First-principles data

According to MACE-MPA-0 (machine-learned potential), a Fe dopant on an Al site in CaAl2Si2 [P-3m1] (site fraction 1/12) has a substitution energy E_sub of 0.6 eV. According to PET-OMAD-S (machine-learned potential), a Se dopant on a C site in Ti2NbCN2 [P3m1] (site fraction 1/4) has a substitution energy E_sub of 2.6 eV. According to PBE, a W dopant on a Ta site in TiTaAl4 [Amm2] (site fraction 1/6) has a substitution energy E_sub of 0.8 eV. At the PET-OMat-S (machine-learned potential) level, an Al dopant on a Sn site in ordered Sn0.5Si0.5O2 [C2221] (site fraction 1/4) shows a substitution energy E_sub of -2.2 eV. According to PBE, a C dopant on a B site (next to 2 B, 3 Fe and 4 Ni) in FeNiB2 [Pmn21] (site fraction 1/16) has a substitution energy E_sub of 2.0 eV. According to PBE, a Zn dopant on a Li site (site 1 of 2) in ordered LiTa0.5Nb0.5O3 [R3] (site fraction 1/8) has a substitution energy E_sub of 3.1 eV. At the r²SCAN level, a Nb dopant on a Ta site (6-fold site) in MgTiTa2O8 [P2] (site fraction 1/4) (remark: doubtful: it includes the strain energy of another functional's geometry) shows a substitution energy E_sub of 0.7 eV. According to MACE-MPA-0 (machine-learned potential), an As dopant on a C site (next to 3 Si and 1 Ta) in TaSiC2 [P63mc] (site fraction 1/16) has a substitution energy E_sub of 0.3 eV. According to PBEsol, Ag substituting for Sn in Cd2SnS2Se [I4mm] (1 in 5) has a substitution energy E_sub of 0.5 eV. At the PBEsol level, Mg substituting for Al in Ga3AlN4 [P3m1] (1 in 4) shows a substitution energy E_sub of 3.1 eV. According to PBEsol, a N dopant on a C site in alpha-LaC2 (site fraction 1/16) has a substitution energy E_sub of -1.7 eV. At the PBEsol level, a Sn dopant on a Ti site in rhombohedral perovskite BaTiO3 (-3% (0001) epitaxial strain, dopant fraction 1/7) (remark: doubtful) shows a substitution energy E_sub of 5.1 eV. At the r²SCAN level, a Nb dopant on a Zr site in ZrSeF2 [P4/mmm] (site fraction 1/8) shows a substitution energy E_sub of 3.1 eV. According to r²SCAN, Ir substituting for Ru (next to 8 Ru and 4 Ta) in TaNbRu6 [P4/mmm] (1 in 24) has a substitution energy E_sub of -0.8 eV. According to PBE, a N dopant on an O site in Mg3O2Se [P-3m1] (site fraction 1/8) has a substitution energy E_sub of 2.5 eV. According to PET-MAD-S 1.6 (machine-learned potential), V substituting for Hf in rock-salt HfC [Fm-3m] (1 in 16) has a substitution energy E_sub of 1.7 eV. According to PBE, Nb substituting for Ta in W2Ta [P-3m1] (1 in 9) (remark: doubtful) has a substitution energy E_sub of 0.0 eV. According to LDA, a Cu dopant on a Cd site in CdSiN2 [R3m] (site fraction 1/7) (remark: doubtful: it includes the strain energy of another functional's geometry) has a substitution energy E_sub of 0.1 eV. According to r²SCAN, a Sb dopant on a Pb site in Ba2PbHfO6 [Fm-3m] (site fraction 1/4) has a substitution energy E_sub of -1.1 eV. According to vdW-DF-C09, W substituting for Nb in TiNbSi4 [F222] (1 in 6) (remark: doubtful: it includes the strain energy of another functional's geometry) has a substitution energy E_sub of 0.8 eV. At the WC level, a Si dopant on an As site (site 3 of 3) in In6PAs5 [P2] (site fraction 1/10) (remark: doubtful: it includes the strain energy of another functional's geometry) shows a substitution energy E_sub of 1.4 eV. At the PET-OMat-S (machine-learned potential) level, Hg substituting for B in calcite-type InBO3 [R-3c] (1 in 8) shows a substitution energy E_sub of 9.1 eV. At the LDA level, an In dopant on an Al site (4-fold site) in Al2NP [R3m] (site fraction 1/14) (remark: doubtful: it includes the strain energy of another functional's geometry) shows a substitution energy E_sub of 2.2 eV. At the SevenNet-l3i5+D3(BJ) (machine-learned potential) level, a Si dopant on an Al site (site 1 of 2) in In5Al2P7 [Cm] (site fraction 1/6) shows a substitution energy E_sub of 1.0 eV. At the PBE level, an Al dopant on a Sn site in Au2AgSn [P-6m2] (site fraction 1/8) (remark: doubtful: it includes the strain energy of another functional's geometry) shows a substitution energy E_sub of -0.5 eV. According to PBEsol, an As dopant on a Si site (site 2 of 2) in ordered Ge0.75Si0.25 [P3m1] (site fraction 1/8) has a substitution energy E_sub of 0.3 eV. At the PW91 level, a Te dopant on an As site (next to 3 Mg and 1 Sn) in MgSnAs2 [R3m] (site fraction 1/14) (remark: doubtful: it includes the strain energy of another functional's geometry) shows a substitution energy E_sub of -0.5 eV. At the PBEsol+D3(BJ) level, an O dopant on a N site (site 3 of 4) in Ge2SiN4 [P21/m] (site fraction 1/16) (remark: doubtful: it includes the strain energy of another functional's geometry) shows a substitution energy E_sub of 0.2 eV. At the SevenNet-l3i5 (machine-learned potential) level, a K dopant on an Ag site in LiAgCl2 [I41/amd] (site fraction 1/8) shows a substitution energy E_sub of -2.8 eV. At the PBE level, a P dopant on a Si site (next to 1 C) in Si7C [P-43m] (site fraction 1/28) (remark: doubtful: it includes the strain energy of another functional's geometry) shows a substitution energy E_sub of 0.3 eV. At the PBE+D3(BJ) level, a Ta dopant on a Nb site (next to 6 S) in NbSSe [P-6m2] (site fraction 1/8) shows a substitution energy E_sub of 0.0 eV. At the PBE level, a Ga dopant on a Si site (next to 1 Si and 3 Sn) in ordered Si0.5Ge0.25Sn0.25 [P3m1] (site fraction 1/18) shows a substitution energy E_sub of 0.1 eV.